First-principles data

| compound | space group | case | method | remark | result |
|---|---|---|---|---|---|
| isolated Bi adatom at the B-type step (triangular microfacet) on Au(111) | - | - | transition-state theory on r²SCAN+rVV10 | this method missed its lab check on barriers | hopping rate per path for step descent at 25 °C 39 s⁻¹; hopping rate per path for step descent at 100 °C 5500 s⁻¹; hopping rate per path for step descent at 250 °C 1.5e+06 s⁻¹; hopping rate per path for step descent at 400 °C 3.5e+07 s⁻¹ |
| monoclinic Ga2O3 | - | Be_Ga-V_O, charge 0, spin 1/2, on the Ga site with 4 O at a mean 1.84 Å and the O site with 3 Ga at a mean 1.91 Å, about Cs symmetry, nucleus: Ga with 4 O at 1.83 to 1.88 Å, 3.42 Å from the atom with the most spin | r²SCAN on HSE06 geometries | this charge is never the stable one | CQ(⁶⁹Ga) 16.6 MHz; local spin population from Voronoi analysis 0.015 electrons |
| Mg segregant at the N-terminated Mo(110)/WC-type TaN(0001) coincidence interface | - | interfacial solute density of one atom per 1.05 nm², 15:14 surface cells in coincidence at 0.4°, TaN side strained by 1.4% and -0.7% | GGA-PBEsol | the same calculation in r2SCAN missed its lab check; an idealized interface, with no sites tried inside the TaN; the fracture surfaces are metastable | solute-induced change in the work of separation per solute atom in the Rice-Wang model, solute on the TaN side after fracture (negative = embrittling) -2.15 eV |
| a-GaZnO (Ga:Zn = 1:5) | - | O atom (neighbours Ga at 1.81 Å (which has 4 O), Zn at 1.96 Å (4 O), Zn at 2.08 Å (5 O)), no defects, quench no. 6, restructured to lower energy, spectral broadening 1 eV, energy calibration based on the experimental peak position of ZnO | r²SCAN with half a core hole | not checked against measurements; a learned potential made the glass | peak absorption cross section at the oxygen K edge (1st peak out of 2) 1.20 Mb; maximum cross-section σ_max of O K-edge absorption peak 2 of 2 0.63 Mb |
| single Co adatom on Ru(0001) with 0.25 ML Mg substituted into the top layer | - | - | GGA-PBEsol | the added element's arrangement is assumed | shortest distance to an Ru atom at the transition state of the lowest-barrier hop 2.18 Å; adatom height at the transition state of the easiest hop, relative to the clean surface's outermost atom 1.32 Å; Bader charge at the transition state of the lowest-barrier hop -0.15 e; absolute value of the Hirshfeld-projected spin moment on the adatom, easiest-hop TS 1.79 μB |
| monoclinic HfO2 | - | Ta_Hf-N_i, charge -3, spin 1/2, about C1 symmetry, nucleus: N with 1 Ta at 2.10 Å, 3 Hf at 2.12 to 2.23 Å and 1 O at 2.38 Å, part of the defect, 2.1 Å from the atom with the most spin | HSE | - | isotropic hyperfine parameter A_iso of ¹⁴N -2.86 MHz; nitrogen-14 anisotropic hyperfine parameter (A∥ − a)/2 1.54 MHz; local spin population from Voronoi analysis 0.033 electrons; l = 0 projected spin population in the atom's PAW sphere -0.001 electrons; local p-channel spin population (PAW-sphere projection) -0.002 electrons |
| triclinic Ge4SeS3 | P-1, No. 2 | Ag_i defect, atomically ordered alloy | r²SCAN+rVV10 with HSE06 band edges | a lower state may be missing | most positive stable charge state 1 e; lowest stable defect charge state -1 e |
| reaction in which HF2⁻ cleaves the Ge–N bond of GeF3-NHGe(OH)3, a model fragment of an oxidised germanium nitride surface, in an aqueous medium | - | microsolvated by 3 extra waters, 1 mol/L etchant, associative route | LC-ωPBE-D3(BJ)/SMD//B3LYP-D4 | this method missed its lab check; in ωB97M-V/SMD it lies below a neighboring minimum, so is no barrier from that side | Gibbs energy ΔG at 25 °C of transition state 2 (3 hydrogen transfers) referenced to infinitely separated reactants -20.2 kJ mol⁻¹ |
| initially clean, unterminated 4H-SiC(11-20) after adsorbing 7.5 nm⁻² of F | - | removal of one surface atom as SiF4(g), in-plane supercell area: 1.07 nm2 | RPBE//r²SCAN+rVV10 | not checked against measurements; an upper bound | removal energy of the most easily removed site found, with surface species providing any ligands 1.77 eV |
| interstitial hydrogen close to the interface of o-HfO2(100) with amorphous SiO2 | - | 6.1 Å from interface 2 on the orthorhombic HfO2 side, q = +1: bonded to 1 O, q = -1: bonded to 2 Hf | HISS | one site in one model; the H stays a proton, with its electrons on the stack's own atoms; its depth differs with its charge; the same calculation in HSE06 missed its lab check | effective correlation energy U_eff at charge state 0 -3.48 eV |
| a-InZnO (In:Zn = 1:5) | - | O atom (bonded to 1 In and 3 Zn at 1.95 to 2.13 Å), no defects, quench #3 | r²SCAN with semicore states | such values missed their lab check; a learned potential made the glass; the sign means little, as η is near 1 | C_Q(¹⁷O) 2.98 MHz |
| a-InZnO (In:Zn = 1:1) | - | Zn atom (bonded to 6 O; 3.81 Å from the defect) at an O vacancy (charge 0; the missing O was bonded to 1 In and 3 Zn; nearest metals In at 1.9 Å, Zn at 2.0 Å, Zn at 2.3 Å, Zn at 2.4 Å and In at 2.9 Å) | r²SCAN | such values missed their lab check; a learned potential made the glass; it may ionize in a larger cell | C_Q(⁶⁷Zn) 8.4 MHz; quadrupole asymmetry parameter η 0.84 |